Computed values

the gas-phase reaction Hf(iBu)4 → HfH(iBu)3 + Me2C=CH2 was studied in transition-state theory on ωB97M(2)//PBE0-D3(BJ) (remark: not checked against measurements; the saddle lies below the separated products), where its log10(k∞/s⁻¹) at 200 °C equals 1.5, its log10(k∞/s⁻¹) at 300 °C equals 3.5 and its log10(k∞/s⁻¹) at 400 °C equals 5.0.

Within r²SCAN-D4//ωB97X-D3(BJ), the gas-phase reaction SiCl(CH3)3 + Si(OSiH3)3 → Si(CH3)3 + SiCl(OSiH3)3 (second reactant: a molecular model of an E′ centre, which is a threefold Si with an unpaired electron; surface modeled: silica) (remark: not checked against measurements) is found to have a ΔH_r(T = 298 K) of -4.1 kJ/mol.

Within ωB97X-D3(BJ), the product complex of the gas-phase abstraction RhCl3 + H → RhCl2 + HCl (doublet) is found to have a r(Rh–Cl) of the scissile bond of 2.46 Å, a Mayer bond order of the Rh–Cl bond broken in the reaction of 0.43, a H–Cl separation for the bond created by the reaction of 1.31 Å and a Mayer bond order of the new H–Cl bond made by the reaction of 0.87.

A C atom (bonded to O and Fe; the lower in binding energy of 2 such; one of 3 alike) of gaseous pentacarbonyliron (Fe(CO)5) (in the isolated-molecule limit) was studied in HSE06 ΔSCF on r²SCAN+rVV10 geometries, where its E_B(C 1s) (E_vac = 0, calibrated to one experimental line) equals 294.06 eV and its C 1s chemical shift referenced to the carbon atom bonded to 4 H in the free CH4 molecule equals 3.22 eV.

the gas-phase dissociative electron attachment e⁻ + SiH2(nPr) → SiH(nPr) + H⁻ was studied in PBE0-D3(BJ)//ωB97X-D3(BJ) (remark: not checked against measurements), where its thermodynamic threshold energy at 0 K equals 2.35 eV.

an additional iron atom in the amorphous SiO2 matrix (charge +3, Fermi level at the gap centre, ⟨lowest-energy site⟩ averaged over the simulation cells) was studied in r²SCAN+rVV10 on r²SCAN geometries (remark: not checked against measurements; a learned potential made the glass), where its solution energy with bulk iron as the reference state equals 7.41 eV and its formation energy with μ_Fe set to the energy of an isolated Fe atom equals 2.53 eV.

the gas-phase dissociative ionization e⁻ + ZrCp(NH2) → Zr(NH2)⁺ + Cp + 2 e⁻ was studied in CCSD(T)//ωB97X-D3(BJ) (remark: not checked against measurements), where its thermodynamic threshold energy at 0 K equals 10.73 eV.

Within HSE, an Al–H defect pair (Al_{Si}–H_{i}) in silicon (most stable configuration of each charge state) is found to have a lowest eigenvalue of the elastic dipole tensor in charge state 0 (positive for lattice expansion) of 6.4 eV, a P_2 (q = 0), elastic dipole tensor eigenvalue with P_1 ≤ P_2 ≤ P_3 (positive for expansion) of 7.5 eV and a maximum eigenvalue of the elastic dipole tensor P_ij for q = 0 (positive = expansive) of 8.5 eV.